Simulation summary

- α-cristobalite SiO2(101) with 4.9 single silanols per nm², band of the O-C stretch of CH3 bonded to O (the 3rd highest in wavenumber of 3 such; one mode per cell) at the reacting site before the step O-Hf(OMe)3* + H2O → O-Hf(OH)(OMe)2* + MeOH (earlier: Hf(OMe)4 monomer binds at O-H and loses OMe as MeOH), 1.6 nm² cell: r2SCAN+rVV10 mean internuclear distance r of the bonds taking part in the stretch 1.424 Å, Cartesian interatomic force constant along the bond 20.4 eV/Å²